Compound, Space group, Case, Theory, Result
CdZn3Te4, R3m, -, DFT-PBEsol, average volume per atom 29 A^3/atom
NaYO2, C2/c, "neutral Na-on-Y antisite (site 2 of 2), 32-atom cell, from the pure elements", PET-OMat-S (machine-learned potential), formation enthalpy 8.4 eV